- Ir(acac)3 adsorbed on Ir(211) precovered with 5.5 NH per nm², 1.82 nm² cell, acac: acetylacetonate: rev-vdW-DF2 (remark: the layer rearranges into a higher form than its reference, and a lower one may exist; the search may have missed a lower arrangement of the layer) shortest bond from adsorbate C to surface Ir 2.14 Å, shortest bond from adsorbate O to surface Ir 2.11 Å, longest C-C bond length within the adsorbate 1.51 Å, longest Ir-O bond length within the adsorbate 2.04 Å, longest C-O bond length within the adsorbate 1.42 Å